C5H6AgNO3 (P21); r²SCAN+rVV10; formation energy per atom -0.44 eV per atom
Zr6CuC4 (Cmcm); r2SCAN; formation energy per atom -0.81 eV per atom
Au4CdInY2 (P4/mmm); r2SCAN; formation energy per atom -0.74 eV per atom
Ag2NpRb2Se4 (C2/m); r²SCAN+rVV10; formation energy per atom -1.18 eV per atom
CsFeI4 (P21/c); r²SCAN+U+rVV10; formation energy per atom -0.82 eV per atom
InPPt4 (P4/mmm); r2SCAN; formation energy per atom -0.45 eV per atom
ordered K1.5Na0.5NpTe3 (C2/m); r²SCAN+rVV10; formation energy per atom -1.25 eV per atom
Na3Al(BO3)2 (P-3m1); r2SCAN; formation energy per atom -2.51 eV per atom